Simulation summary

Crystal & Space group & Case & Theory & Remark & Result \\
\hline
SiCl$_3$N(CH$_3$)$_2$ adsorbed on the (010) surface of ScSi with mixed Sc/Si termination (lattice parameters c < a < b) & - & - & r2SCAN+rVV10//rev-vdW-DF2 & the same calculation in rev-vdW-DF2 missed its lab check; some starts fell apart, so it may be short-lived & E$_{ad}$ (negative = bound) -1.00 eV; formation energy with respect to gaseous CH$_4$, NH$_3$, SiH$_4$, HCl and H$_2$ -2.00 eV \\
dissociative ionization of gaseous HNiPr$_2$ by electron impact to give rearranged NiPr$_2$⁺, neutral H and 2 outgoing electrons & - & parent molecule: diisopropylamine & CCSD(T)//ωB97X-D3(BJ) & - & minimum energy thermochemically required for the reaction at 0 K 9.10 eV \\
aqueous conversion of [Ag(C3H2O4)(H2O)2]⁻ (roughly seesaw, singlet, ligand bound by 2 carboxyl O) to [Ag(C3H2O4)(H2O)]⁻ (trigonal planar, singlet, ligand bound by 2 carboxyl O) & - & balanced by liquid water; ligand, in any protonation state: malonate & LC-ωPBE-D3(BJ)/SMD//B3LYP-D4 with no outer waters & not checked against measurements & standard-state Gibbs free energy change (25 °C) -7.7 kJ/mol \\
In-Ga-Zn oxide (amorphous, 3:2:1 metal atomic ratio) & - & O atom (bonded to 1 In, 1 Ga and 1 Zn; 2.28 Å from the defect) at interstitial H (charge -1; as a hydroxyl; nearest metals Zn at 2.6 Å, Ga at 2.6 Å, In at 2.8 Å, Ga at 2.9 Å and Zn at 3.3 Å) & r2SCAN & not checked against measurements; a learned potential made the glass; metals trap two of the electrons, and in HSE06 such forms are almost never as stable as charge +1; includes a lasting rearrangement of the glass; without the cell's charged background, about 0.2 eV higher per unit of positive charge; with the core hole its sign may differ & initial-state O 1s core-level binding energy shift relative to the O average in the defect-free film -0.50 eV; O 1s binding energy shift without final-state effects, relative to the same atom in the absence of the defect 0.15 eV \\
clean (110) surface of molybdenum & - & NH3 adsorbed, 1.12 nm² periodic slab model & transition-state theory on optB88-vdW//r2SCAN+rVV10 & not checked against measurements & Arrhenius E$_{des}$ for intact molecular desorption at 250 °C 0.99 eV; log10 of the molecular desorption rate constant in s⁻¹ at 150 °C 3.3; log10 of the molecular desorption rate constant in s⁻¹ at 250 °C 5.6; log10 of the molecular desorption rate constant in s⁻¹ at 350 °C 7.1; log10 of the molecular desorption rate constant in s⁻¹ at 450 °C 8.2 \\
a-SiO$_2$ (4.1 OH/nm²) & - & etch step (*O)2Si(OH)2 + HCOOH(g) → (*O)Si(OCHO)(OH)2 + *OH (HCOOH breaking the Si-O back bond; once the site has reacted with 1 H2O), Si site, reactant r(Si-O) = 1.61, 1.63, 1.63, 1.63 Å, rupture of the 1.63 Å bond, A$_{cell}$ = 1.45 nm² & r2SCAN+rVV10 & one patch of a glass that a learned potential made; one site of one small amorphous model; the surface is metastable, as it has a lower form & Si-O distance at the transition state (a bond that the reaction forms) 1.75 Å; O-H distance at the transition state (a bond that the reaction forms) 1.03 Å; oxygen–hydrogen separation in the transition state for the bond that breaks 1.45 Å; silicon–oxygen separation in the transition state for the bond that breaks 2.08 Å \\
anatase TiO$_2$ co-doped with 4 Sc and 4 Sb on Ti sites per 8 formula units & - & lowest-energy configuration found, relaxed to zero stress, space group I$\bar{4}$m2, parent anatase axes with a ≤ b & PBEsol & not checked against measurements & cell parameter a 3.926 Å; b 3.926 Å; length of lattice vector c 10.417 Å; volume per formula unit 40.14 Å^3 \\
aqueous-phase reaction of HF$_2$⁻ with GeH(GeH$_3$)(OH)-GeH$_3$ (Ge cluster model) that breaks the Ge-Ge bond & - & explicit solvation by 3 extra waters, 1 molar etchant, direct channel, not via an adduct & ωB97M-V/SMD//B3LYP-D4 & this method missed its lab check; the change with temperature is unreliable; ωB97M-V's barriers for Ge and SiGe are far above those from measured etch rates & Gibbs energy of activation at 80 °C taken as the largest increase from the reactants or any preceding minimum 135.1 kJ/mol; log₁₀(k$_{TST}$/s⁻¹) per bond (80 °C, [etchant] = 1 M) -7.1 \\
CCO(a) → CO(a) + C(a) on the nickel (111) surface & - & - & rev-vdW-DF2 & - & TS bond distance of the cleaving C–C bond 1.82 Å; magnitude of the TS imaginary frequency with the slab atoms held fixed 404 cm⁻¹; net QTAIM charge on the adsorbate in the transition state -0.71 e; ZPE correction to E$_a$,fwd -0.08 eV \\
($\bar{1}$11)-oriented HfF$_4$ surface & - & ligand transfer F* + Hhfac → hfac* + HF, which hands hfac to a top Hf atom (originally bonded to 6 F), in-plane supercell area: 1.78 nm2 & r2SCAN+rVV10 & - & length of the newly formed O-Hf bond in the product 2.09 Å \\
aqueous protolysis reaction [Au(H$_2$O)$_4$]³⁺ ⇄ [Au(OH)(H$_2$O)$_3$]²⁺ + H⁺ & - & - & DLPNO-CCSD(T)/CBS//B3LYP-D4 plus ωB97M-V/SMD solvation with no outer waters and a literature proton hydration energy & the same calculation in ωB97M-V/SMD missed its lab check; the method's mean absolute error on like measurements is 4.4 log units & acidity constant pK_a at 25 °C -20.4 \\
clean (0001) surface of ruthenium & - & reaction Ru(tmm)(CO)3 → C7H5O3Ru* + H* (by C-H scission; Ru(tmm)(CO)3 = tricarbonyl(trimethylenemethane)ruthenium) at a full inhibitor layer of pentanenitrile (bound by BuCN → C5H8N* + ½ H2; 2.5 per nm²), lateral cell area 1.57 nm², under 10 Pa of gas & transition-state theory on optB88-vdW//r2SCAN+rVV10 & not checked against measurements; assumes that the H is carried off; with estimated vibrations & log10 of the net rate per site in s⁻¹ at 150 °C, ignoring competing reactions -5.3; log10 of the net rate per site in s⁻¹ at 250 °C, ignoring competing reactions -4.5; log10 of the net rate per site in s⁻¹ at 350 °C, ignoring competing reactions -4.0 \\
amorphous In-Zn oxide (In:Zn = 5:1) & - & In atom (bonded to 5 O; 2.92 Å from the defect) at interstitial H (charge +1; as a hydroxyl; nearest metals Zn at 2.6 Å, In at 2.7 Å, Zn at 2.8 Å, In at 2.9 Å and In at 3.2 Å) & r2SCAN & not checked against measurements; a learned potential made the glass; without the cell's charged background, about 0.2 eV higher per unit of positive charge; with the core hole its sign may differ & initial-state In 1s core-level binding energy shift relative to the In average in the defect-free film 0.10 eV; In 1s binding energy shift without final-state effects, relative to the same atom in the absence of the defect 0.10 eV \\
pristine (0001) facet of Co & - & ordered monolayer of the alkyne C10H18 (R-C≡CH → RCC* + ½ H2, R = octyl), Γ = 3.81 molecules nm⁻², 1/cell & optB88-vdW on rev-vdW-DF2 geometries & not checked against measurements & ΔE$_{rxn}$ per molecule (vs uncoated surface + gas, negative if favourable) -2.71 eV \\
aqueous cleavage of the Si-O bond of Si(CH3)2-O in the ring Si(CH3)2O(SiH2O)2 (a cluster model of a low-k organosilicate) by F⁻ & - & associative pathway, 3 additional explicit waters, etchant concentration 1 mol/L & r2SCAN-D4/SMD//B3LYP-D4 & this method missed its lab check; the change with temperature is unreliable & log₁₀(k$_{TST}$/s⁻¹) per bond (80 °C, [etchant] = 1 M) 1.9 \\
amorphous ternary oxide containing indium and zinc in a mole ratio of 1 to 2 & - & O atom (bonded to 2 In and 1 Zn; 3.61 Å from the defect) at an O vacancy holding one H (charge -1; as H on metal; the missing O was bonded to 4 In; nearest metals In at 1.9 Å, In at 2.2 Å, In at 2.3 Å, In at 2.7 Å and Zn at 2.9 Å) & HSE06 on r2SCAN geometries & such values missed their lab check; a learned potential made the glass; it may ionize in a larger cell; metals trap two of the electrons, and in HSE06 such forms are almost never as stable as charge +1; the sign means little, as η is near 1 & NQCC C_Q for ¹⁷O 4.90 MHz \\
LaMg$_4$Cu & P$\bar{6}$2m, #189 & relaxed using the r2SCAN functional & r2SCAN + Boltzmann transport with a constant mean free path & this method missed its lab check; so anisotropic that a polycrystal's value can lie far from the mean & 295 K Hall concentration (unsigned, from the mean Hall coefficient) 1.67 ×10²² cm⁻³; 295 K Hall mobility per nm of MFP 1.95 cm²/Vs \\
a free film of body-centred tetragonal (P42/mnm) AlN & - & bare, from bulk and surface energies alone & one-shot HSE06 on r2SCAN+rVV10 orbitals and geometries & the same calculation in r2SCAN+rVV10 missed its lab check & thickness below which it is more stable than the wurtzite (P63mc) phase (at that phase's density) 2.7 nm \\
NbSi$_2$ & P6$_2$22, #180 & antisite mixing between the sublattices, degree of long-range order η = 0.90, 1 for perfect order, 0 for a random alloy & PBEsol & - & mass density 5.65 g/cm3; volume change relative to the perfect crystal with the same number of lattice sites (uncertainty at least 0.5 percentage points) 1.2 % \\
Al solute at the Σ5(210)[001] STGB in fcc Rh & - & substitutional at a Rh site 3.6 Å from the GB plane, one solute per 0.81 nm² & r2SCAN & this method missed its lab check & segregation energy relative to a substitutional site in bulk Rh (negative = favorable segregation) -0.03 eV \\
CO/fluorinated m-HfO$_2$($\bar{1}$11) (18.3 F nm⁻²) & - & intact molecule, surface coverage 0.76 nm^-2 & HSE06-D3//r2SCAN+rVV10 & not checked against measurements; the surface is metastable, as it has a lower form & energy of adsorption, negative when adsorption is favorable -0.37 eV \\
gaseous TaOF3 & - & name: trifluorooxotantalum & ωB97M-V//ωB97X-D3(BJ) & - & Ta 5d AO contribution to the excess-electron MO (optimized anion) 49 %; Ta 6s AO contribution to the excess-electron MO (optimized anion) 30 %; F 2p AO contribution to the excess-electron MO (optimized anion) 7 %; O 2p AO contribution to the excess-electron MO (optimized anion) 5 %; excess-electron orbital weight outside the occupied free-atom shells (relaxed anion) 7 %; RMS radius of the excess-electron orbital in the relaxed anion 1.7 Å \\
bare a-Al$_2$O$_3$ slab & - & reaction Al(hfac)2* + Hhfac(g) → Al(hfac)3* + H* (on O) at a top Al atom (originally bonded to 3 O), in-plane supercell area: 1.11 nm2 & ωB97M-V//r2SCAN+rVV10 & not checked against measurements; a state may be metastable; crowded by its periodic images; one patch of a glass that a learned potential made & reaction energy of ligand uptake -1.52 eV \\
reaction TaCp(CO)4(g) + 3 Al(CH3)3(g) + 28/11 H2(g) → Al3Ta(s) + CpH(g) + 27/22 C2H4(g) + 4 CO(g) + 72/11 CH4(g) & - & - & ωB97M-V with measured sublimation enthalpies and rev-vdW-DF2's formation energy of the solid & this method missed its lab check & ΔH$_r$ at 298 K -1.49 eV \\